Calculated properties

Q: What does HSE06 ΔSCF on r²SCAN geometries give for a pair made of Ta substituting for W and a S monovacancy in 2H-tungsten(IV) sulfide (2H polytype, at the measured lattice, charge -1, atom: W with 5 S at 2.38 to 2.40 Å and 1 Ta at 3.04 Å, 2.4 Å from the defect) (remark: such values missed their lab check, which had only other elements)?
A: The W 4f core-level shift (CLS) referenced to the ideal bulk crystal is -0.70 eV.

Task: estimate the r²SCAN ΔSCF on HSE06+D3(BJ) geometries result for a W atom (bonded to 1 H at 1.88 Å and 5 Se at 2.49 to 2.53 Å; bonded to the added H; 3.1 Å into the monolayer WSe2 from the other interface) at a Se vacancy with added 2 H (charge -1; spin moment 1 μB; 2.0 Å into the monolayer WSe2 from the interface) in a stack of a-HfO2/ML-WSe2 (remark: atoms' shifts narrowly missed their lab check; one small model of the interface; the mean of any spin-split line).
Answer: ΔBE W 4f vs. the mean reference line in pristine monolayer WSe2 -0.54 eV